We ran r2SCAN+rVV10 on Na3LaNp2Se6 (C2/m, #12) and found that its theoretical electronic band gap is 0.77 eV.
When K4AgCu3F12 (I4/mmm) is calculated with r2SCAN+U, the theoretical electronic band gap is 0.58 eV.